DFT results

HSE06 on r2SCAN geometries gives an O atom (bonded to 2 In and 1 Ga; 2.87 Å from the defect) at an O vacancy holding two H (charge +2; as one H on metal and a hydroxyl; the missing O was bonded to 2 In and 1 Ga; nearest metals Ga at 1.8 Å, In at 2.1 Å, In at 3.0 Å, Ga at 3.7 Å and Ga at 3.7 Å) in a-InGaZnO4 (remark: such values missed their lab check; a learned potential made the glass) a C_Q (e²qQ/h) of ¹⁷O of 4.16 MHz.